DFT results

r2SCAN molecular dynamics run on hydroxylated (001) surface of monoclinic HfO2 with 7.6 bridging OH per nm², recoil ejection of Hf from the surface, kick along the outward normal to the Hf atom, which has 6 Hf-O bonds to the surface and lies 1.70 Å below the highest atom, 1.06 nm² cell at 0 K, one trajectory after a recoil of 12.63 eV, the departing fragment being the kicked atoms with any ligands that hung on them, less any that have broken away (remark: may be off, as the trajectory didn't conserve energy well) finished: height gained by the departing fragment at t = 14.8 fs = 0.53 angstrom, height gained by the departing fragment at t = 31.3 fs = 1.03 angstrom, height gained by the departing fragment at t = 50.8 fs = 1.53 angstrom, height gained by the departing fragment at t = 73.3 fs = 2.02 angstrom, height gained by the departing fragment at t = 103.3 fs = 2.51 angstrom, height gained by the departing fragment at t = 145.3 fs = 3.00 angstrom